Simulation summary

[r²SCAN+rVV10] MnHfTe₄ (P2/m): magnetization = 0.22 T, electron spin polarisation at ε_F = 65 %
[r²SCAN+U] Sr5Ca3Co6Fe2O24 (P1): magnetization = 0.68 T, electron spin polarisation at ε_F = 100 %
[r²SCAN+rVV10] CsSrPuBr6 (P-31c): magnetization = 0.15 T
[r2SCAN] Ti₂Fe₃Ga (P6₃/mmc): magnetization = 0.53 T, electron spin polarisation at ε_F = 7 %
[r2SCAN] HfNi₂B₄ (Immm): magnetization = 0.068 T, electron spin polarisation at ε_F = -6 %
[r2SCAN] SrCa₃Rh (Pm3̄m): magnetization = 0.053 T, electron spin polarisation at ε_F = 11 %
[r²SCAN+rVV10] La₁₀Al₅Br₄ (I4/mcm): magnetization = 0.001 T, electron spin polarisation at ε_F = -8 %
[r2SCAN] MnRh₂As (Immm): magnetization = 0.89 T, electron spin polarisation at ε_F = 40 %